Computed values

Calculations on the gas-phase ligand exchange Ir(hfac)(CO)2 + Si2H6 → IrH(CO)2 + CF3C(O)CHC(CF3)OSiH2SiH3 (hfac: hexafluoroacetylacetonate) with r2SCAN-D4//ωB97X-D3(BJ) (remark: not checked against measurements) yield a 298 K reaction enthalpy of 159.0 kJ/mol. Calculations on an O vacancy with added 2 F near the interface of Si4O5N2 on Si(001) (4.7 Å into the amorphous Si4O5N2 from interface 1) with HSE06 (remark: one site in one model; shallow levels aren't counted; its depth differs with its charge) yield a q for all E$_{F}$ within the Si band gap of 0.00 e. Calculations on a C atom (bonded to H and 2 C; one of 5 alike) of intact adsorbed aniline on HfO$_{2}$(001) (monoclinic, fluorinated, bridging F: 7.6 nm⁻²) (surface coverage 0.95 nm⁻²) with r2SCAN ΔSCF on r2SCAN+rVV10 geometries (remark: its lab check passed, but had no case like this; one of several forms of this termination; the surface is metastable, as it has a lower form) yield a BE(C 1s) relative to E$_{vac}$ of the surface prior to adsorption (single-line experimental calibration) of 290.15 eV. With rev-vdW-DF2//r2SCAN+rVV10, we obtain for the reaction SnBr3* + F* + HBr(g) → SnBr4* + HF(g) at a top Sn atom (originally bonded to 6 F) on (001) surface of SnF$_{4}$ (1.65 nm² surface cell) (remark: not checked against measurements; a state may be metastable) a reaction energy of the ligand's uptake of -0.29 eV. Calculations on the band of the rock of CH3 bonded to Si (mixed with the rock of CH3 bonded to Ga; 2 modes per cell) at the reacting site after the step Ga(CH3)3(g) → Ga(CH3)2* + CH3* (at two bonded surface atoms (bare Si and bare Si)) on H/Si(110) (H-capped everywhere but the reacting site) (cell area 1.3 nm²) with r2SCAN+rVV10 (remark: the product may have lower forms) yield a proportion of the band due to the named motion of 72 %. With optB88-vdW//rev-vdW-DF2, we obtain for the splitting of adsorbed Rh(cod) into adsorbed Rh(cyclo[CCH$_{2}$CH$_{2}$CHCHCH$_{2}$CH$_{2}$CH]) and adsorbed H on rhodium(100) (cod: 1,5-cyclooctadiene) (remark: this method puts whole depositions too far uphill) a reaction energy with each species adsorbed separately of 0.01 eV. With CCSD(T)//ωB97X-D3(BJ), we obtain for gaseous SiMe3(tBu) (name: (tert-butyl)trimethylsilane) (remark: not checked against measurements) a vertical ionization potential of 9.41 eV and an ionization energy (adiabatic) of 8.41 eV. Calculations on the decomposition of HfNI* into HfI* and N* over Hf/N-terminated HfN(100) with rev-vdW-DF2 (remark: this method puts whole depositions too far uphill) yield a reaction energy with each species adsorbed separately of 2.90 eV. With HSE06, we obtain for Mn on Ga's site in GaAl3P4 [P-43m] (an ordered alloy) (remark: this method missed its lab check on levels) a ZPL (e⁻ capture at q = 0) of 1.84 eV, a lattice relaxation energy for electron capture by the 0 charge state of 0.23 eV, an average phonon energy for electron capture in charge state 0 of 39 meV, a S (Huang–Rhys, lower bound) for e⁻ capture at q = 0 of 6.0, a classical barrier for electron capture by multiphonon emission at a center of charge 0 of 2.81 eV and an E$_{em}$ (radiative e⁻ capture, initial charge 0) of 1.61 eV. With HSE06 on r2SCAN geometries, we obtain for Se dopant on the Ge lattice site at the Shockley partial with 90° between its line and Burgers vector in cubic Ge (germanium) [Fd$\bar{3}$m] (Burgers vector 1/6⟨112⟩, line along ⟨110⟩, glide plane (111), core structure: glide set, with the double-period reconstruction, one defect per 16.1 Å of line) (remark: not checked against measurements; an electronic state is unsure) a stable q (core site, E$_{F}$ − E$_{V}$ = E$_{g}$/2) of 0.00 e, a lowest-formation-energy charge state in the bulk crystal, E$_{F}$ at midgap of 1 e, a Fermi level above the bulk VBM at which the defect at the core changes between charge states 0 and -1 of 0.54 eV, a Fermi level above the bulk VBM at which the defect in the bulk changes between charge states +2 and +1 of 0.35 eV and a Fermi level above the bulk VBM at which the defect in the bulk changes between charge states +1 and 0 of 0.64 eV. With r2SCAN ΔSCF, we obtain for the $\mathrm{La_{Sr}}$–$\mathrm{v_{Ti}}$ pair in tetragonal strontium titanate [I4/mcm] (charge -3, atom: Ti with 6 O at 1.78 to 2.05 Å, 3.9 Å from the defect) (remark: such values missed their lab check, which had only other elements) a ΔBE(Ti 2p) vs. defect-free bulk of -0.43 eV, a Ti 2p initial-state CLS vs. defect-free bulk of -0.64 eV and a screening contribution to the Ti 2p binding-energy shift with respect to the pristine crystal of 0.21 eV. Calculations on heavily bismuth-doped ZnO (P63mc, 2.78% of the zinc replaced, 1.2×10²¹ dopant atoms/cm³) (regularly spaced neutral dopants, constrained to the pristine r2SCAN cell, no SO coupling) with r2SCAN (remark: not checked against measurements; one dopant per cell can't show mixed charge states) yield a number of free electrons per dopant atom of 1. With r2SCAN, we obtain for interstitial F in amorphous In-Zn oxide (In:Zn = 1:2) (charge -1, as a fluoride ion, with F bonded to Zn at 1.90 Å, In at 2.44 Å) (remark: a learned potential made the glass) a highest harmonic vibrational frequency of the defect atoms (host fixed) of 415 1/cm and a Bader partial charge on that fluorine of -0.80 e. Calculations on a Ga atom (neighbours O at 1.84, 1.85 and 1.85 Å; H at 1.56 Å; nearest metal Ga at 2.96 Å; 1.56 Å from the defect) at interstitial H (charge -1; as H on metal; nearest metals Ga at 1.6 Å, Zn at 1.8 Å, Ga at 3.1 Å, In at 3.2 Å and Ga at 3.3 Å) in amorphous In-Ga-Zn oxide (In:Ga:Zn = 1:3:2) with r2SCAN ΔSCF (remark: not checked against measurements; a learned potential made the glass; usually not the lowest form at this charge; without the cell's charged background, about 0.2 eV higher per unit of positive charge) yield a ΔBE(Ga 2p) relative to the Ga mean in the defect-free film of -0.07 eV. Calculations on monoclinic Hf$_{0.75}$Zr$_{0.25}$O$_{2}$ (P21/c) alloyed with Ge at 3.12% of the metal sites (stress-free, Hf$_{23}$Zr$_{8}$GeO$_{64}$ SQS supercell, one configuration) with r2SCAN+rVV10 yield an effective CN of Ge of 5.7, an average bond distance of Ge to its bonded neighbors of 1.934 Å, an effective CN of Hf of 6.7, an average bond distance of Hf to its bonded neighbors of 2.124 Å, an effective CN of Zr of 6.7 and an average bond distance of Zr to its bonded neighbors of 2.134 Å. Calculations on monoclinic (P21/c) Hf0.5Zr0.5O2 with Sc on 6.25% of the cation sites and H on 3.12% of the anion sites (stress-free, one quasi-random Hf15Zr15Sc2O62H2 cell) with r2SCAN+rVV10 yield a mass density of 7.696 g/cm^3 and an effective IR-active phonon frequency of 360 1/cm.